DFT results

CaInAl$_2$As [P3m1], neutral vacancy on the aluminum sublattice (VAl) (4-fold site), 30-atom cell / PBE / density of electronic states g(E) within roughly 0.4 eV on either side of the Fermi level 0.350 states/eV per atom
CdAsP [I212121] / PBEsol / average volume per atom 23.0 Å3/atom
Ga4TeSeS2 [P3m1, no. 156] / PET-OMat-S+D3(BJ) (machine-learned potential) / average volume per atom 24.1 Å3/atom
CrOCl [Pmmn], neutral O interstitial, 24-atom cell, from the pure elements / r²SCAN (remark: doubtful: it includes the strain energy of another functional's geometry) / E$_f$ 0.70 eV